| Compound | Symmetry | Case | Theory | Lattice parameter along the a axis [Å] | ⟨dNN⟩ (dopant site, 4-fold coordination) [Å] | Change in average atomic volume [%] |
|---|---|---|---|---|---|---|
| willemite-II Si3N4 | I-43d | Ge substituting for Si, 1 in 12 | PBEsol | 6.486 | 1.842 | 1.355 |